First-principles data

Q: What does PBEsol, fully quasi-harmonic give for NaPd$_{2}$Si$_{2}$ (space group I4/mmm)?
A: The mean linear thermal expansion coefficient at 300 K (full QHA, PBEsol) is 15.2 10⁻⁶/K.

Q: What does PBEsol give for Mg$_{2}$Pd$_{5}$Hg$_{2}$Cd (space group P4/mmm)?
A: The mean linear thermal expansion coefficient at 300 K (full QHA, PBEsol) is 17.0 10⁻⁶/K and the fraction of the positive thermal expansion canceled by negative-Grüneisen modes at 300 K (PBEsol) is 0.0 %.

Q: What does PBEsol give for ErZnGa (space group P6$_{3}$mc)?
A: The mean linear thermal expansion coefficient at 300 K (full QHA, PBEsol) is 14.0 10⁻⁶/K, the fraction of the positive thermal expansion canceled by negative-Grüneisen modes at 300 K (PBEsol) is 0.0 % and the mismatch of mean α$_{L}$(300 K) with 21 × 10⁻⁶ K⁻¹ (DFT-PBEsol) is 7.9 10⁻⁶/K.

Q: What does PBEsol, fully quasi-harmonic give for NaCdSb (space group F$\bar{4}$3m)?
A: The mean linear thermal expansion coefficient at 300 K (full QHA, PBEsol) is 23.3 10⁻⁶/K.

Task: estimate the PBEsol, fully quasi-harmonic result for CsCl-type HoZn.
Answer: mean linear thermal expansion coefficient at 300 K (full QHA, PBEsol) 12.2 10⁻⁶/K

Q: What does PBEsol give for BaPd$_{5}$P$_{3}$ (space group Cmcm)?
A: The mean linear thermal expansion coefficient at 300 K (full QHA, PBEsol) is 14.8 10⁻⁶/K and the fraction of the positive thermal expansion canceled by negative-Grüneisen modes at 300 K (PBEsol) is 0.0 %.

Task: estimate the PBEsol result for NbNi$_{5}$Ga$_{4}$ (space group P$\bar{3}$m1).
Answer: mean linear thermal expansion coefficient at 300 K (full QHA, PBEsol) 15.0 10⁻⁶/K, fraction of the positive thermal expansion canceled by negative-Grüneisen modes at 300 K (PBEsol) 0.0 % and PBEsol product Bα_L² of the 0 K bulk modulus and the squared mean linear expansivity at 300 K 33.6 J/(m³ K²)

Q: What does PBEsol give for Ba$_{7}$Sr (space group Im$\bar{3}$m)?
A: The mean linear thermal expansion coefficient at 300 K (full QHA, PBEsol) is 20.4 10⁻⁶/K and the fraction of the positive thermal expansion canceled by negative-Grüneisen modes at 300 K (PBEsol) is 0.0 %.

Task: estimate the PBEsol result for LiSi (space group I41/a).
Answer: mean linear thermal expansion coefficient at 300 K (full QHA, PBEsol) 17.0 10⁻⁶/K, fraction of the positive thermal expansion canceled by negative-Grüneisen modes at 300 K (PBEsol) 0.0 % and PBEsol product Bα_L² of the 0 K bulk modulus and the squared mean linear expansivity at 300 K 13.5 J/(m³ K²)

Q: What does PBEsol give for Zr$_{3}$AlN (space group Cmcm)?
A: The mean linear thermal expansion coefficient at 300 K (full QHA, PBEsol) is 6.8 10⁻⁶/K and the fraction of the positive thermal expansion canceled by negative-Grüneisen modes at 300 K (PBEsol) is 0.0 %.

Task: estimate the PBEsol result for δ-Ni$_{5}$Ga$_{3}$.
Answer: mean linear thermal expansion coefficient at 300 K (full QHA, PBEsol) 13.6 10⁻⁶/K, fraction of the positive thermal expansion canceled by negative-Grüneisen modes at 300 K (PBEsol) 0.0 % and PBEsol product Bα_L² of the 0 K bulk modulus and the squared mean linear expansivity at 300 K 29.6 J/(m³ K²)

Q: What does PBEsol give for TbNi₂As₂ (space group P4/nmm, no. 129)?
A: The mean linear thermal expansion coefficient at 300 K (full QHA, PBEsol) is 13.4 10⁻⁶/K and the fraction of the positive thermal expansion canceled by negative-Grüneisen modes at 300 K (PBEsol) is 0.0 %.